Computed values

Task: estimate the PBEsol result for the (10-10) facet of InScN2 [R-3m] (3.8 Å thick film).
Answer: mean distance to the nearest neighbour 2.122 Å, distance between the film's outermost nuclei 2.381 Å and shortest distance between two atoms 2.052 Å